When a free-standing (110) film of 8 cation layers cut from polar orthorhombic (Pca21) HfO2 (polar axis c, with 5 H2O taken up on each face per 36 Å² cell) is calculated with one-shot HSE06 on r2SCAN+rVV10 orbitals and geometries (remark: the same calculation in r2SCAN+rVV10 missed its lab check), the surface energy (mean of both faces, relative to the crystal and free H2O at 0 K) is -0.7 J/m2 and the energy change from the bare film (per H2O taken up, negative if favorable) is -1.070 eV.
We ran r2SCAN+rVV10 on a free-standing (110) film of 7 cation layers cut from tetragonal (P42/nmc) ZrO2 (indexed on a 3.6 × 3.6 × 5.2 Å cell, bare) (remark: not checked against measurements; it may have no barrier to the lower form; only metastable) and found that its surface energy (mean of both faces) is 2.1 J/m2, its energy relative to the bulk monoclinic (P21/c) phase is 551.8 meV per cation, its energy above the lowest structure found for this film is 79 meV per cation and its magnitude of the difference between its faces' vacuum levels is 0.01 eV.
We ran one-shot HSE06 on r2SCAN+rVV10 orbitals and geometries on a freestanding Hf0.5Zr0.5O2 membrane with (011) faces and 8 cation layers, derived from the polar oIII polymorph (Pca2_1) (polar axis c, Hf and Zr in alternate planes, with 1 × (O replaced by N on the positive face and O replaced by F on the negative face) per 37 Å² cell) (remark: not checked against measurements) and found that its surface energy (mean of both faces, relative to the crystal and free HF and NH3 and H2O at 0 K) is 1.6 J/m2, its energy relative to the bulk monoclinic (P21/c) phase and free HF and NH3 and H2O at 0 K is 545.9 meV per cation and its energy of the crystal that it was cut from relative to the bulk monoclinic (P21/c) phase is 66.1 meV per cation.